Calculated properties

SrPdSnSi₂ [#107] was studied in r2SCAN, where its optical dielectric constant (real part, 633 nm) equals 1.9 and its imaginary relative permittivity (2nk) at 633 nm equals 15.

Rh₂Ga₅ [#15] was studied in r2SCAN, where its optical dielectric constant (real part, 633 nm) equals 2.7 and its imaginary relative permittivity (2nk) at 633 nm equals 26.

RhIr2Te6 [C2/m] was studied in r2SCAN, where its optical dielectric constant (real part, 633 nm) equals 16 and its imaginary relative permittivity (2nk) at 633 nm equals 18.

Mg₅NbIr₆ [#71] was studied in r2SCAN, where its optical dielectric constant (real part, 633 nm) equals 1.1 and its imaginary relative permittivity (2nk) at 633 nm equals 21.

La₃AuGa₂ [#123] was studied in r2SCAN, where its optical dielectric constant (real part, 633 nm) equals -6.1 and its imaginary relative permittivity (2nk) at 633 nm equals 20.

Within r2SCAN, CuAg5 [Cm] is found to have an optical dielectric constant (real part, 633 nm) of -15 and an imaginary relative permittivity (2nk) at 633 nm of 3.4.

Cu2Al5 [C2/c] was studied in r2SCAN, where its optical dielectric constant (real part, 633 nm) equals -22 and its imaginary relative permittivity (2nk) at 633 nm equals 42.

NaCl-type CeP was studied in r²SCAN+rVV10, where its optical dielectric constant (real part, 633 nm) equals 12 and its imaginary relative permittivity (2nk) at 633 nm equals 8.1.

Y₂ZrAs₃ [#139] was studied in r2SCAN, where its optical dielectric constant (real part, 633 nm) equals 7.9 and its imaginary relative permittivity (2nk) at 633 nm equals 8.2.

Within r2SCAN, BaRu₄Ge₄ [#87] is found to have an optical dielectric constant (real part, 633 nm) of 4.8 and an imaginary relative permittivity (2nk) at 633 nm of 19.

CaNiAl [Pnma] was studied in r2SCAN, where its optical dielectric constant (real part, 633 nm) equals -5.0 and its imaginary relative permittivity (2nk) at 633 nm equals 16.

MgNi₄Sb [#216] was studied in r2SCAN, where its optical dielectric constant (real part, 633 nm) equals -5.6 and its imaginary relative permittivity (2nk) at 633 nm equals 25.